First-principles data

Compound & Space group & Theory & Remark & Mixing enthalpy with respect to P63/mmc SrNiO$_{3}$ and P63/mmc SrNiS$_{3}$ [meV per atom] \\
\hline
orthorhombic SrNiS$_{2}$O & Cmcm, no. 63 & PET-MAD-S 1.6 (machine-learned potential) & doubtful: the cell and its end members may not have kept one structure & 61.08 \\
Sr2Ni2S5O & Amm2 & PBEsol & doubtful: the cell and its end members may not have kept one structure & 33.28 \\
orthorhombic SrNiSO$_{2}$ & Cmcm, no. 63 & PET-MAD-S 1.6 (machine-learned potential) & doubtful: the cell and its end members may not have kept one structure & 117.2 \\